First-principles data

Crystal	Case	Theory	Remark	Result
a-Ga-Zn-O (cation ratio Ga:Zn = 1:2)	hydroxyl's O at interstitial H (charge +1)	r2SCAN with a full core hole	such values missed their lab check; a learned potential made the glass; most sites include a lasting rearrangement of the glass	shift of the centroid of the O K-edge absorption (relative to the same atom without the defect, mean over the 3 sites where it's bonded to 2 Zn) 0.90 eV; shift of the centroid of the O K-edge absorption (relative to the same atom without the defect, mean over the 9 sites where it's bonded to 3 Zn) 0.79 eV
amorphous In-Ga-Zn oxide (In:Ga:Zn = 1:3:2)	O atom (of those within 4 Å) whose 1s level changes most at an O vacancy (charge +2)	LAK with a full core hole on r2SCAN geometries	such values missed their lab check; a learned potential made the glass; some sites include a lasting rearrangement of the glass	shift of the centroid of the O K-edge absorption (relative to the same atom without the defect, mean over the 5 sites where it's bonded to 1 In and 2 Ga) -0.02 eV; shift of the centroid of the O K-edge absorption (relative to the same atom without the defect, mean over the 6 sites where it's bonded to 1 In, 2 Ga and 1 Zn) -0.22 eV; shift of the centroid of the O K-edge absorption (relative to the same atom without the defect, mean over the 3 sites where it's bonded to 1 In, 1 Ga and 1 Zn) -0.06 eV; shift of the centroid of the O K-edge absorption (relative to the same atom without the defect, mean over the 3 sites where it's bonded to 1 In, 1 Ga and 2 Zn) -0.09 eV